Simulation summary

trigonal Bi2C40(CO3)3 [P321, trigonal] by r2SCAN+rVV10 -> density 3.44 g/cc, energy above the convex hull of competing phases 13 meV per atom, cohesive energy 7.07 eV atom⁻¹, DOS(EF) 0.00 per eV per atom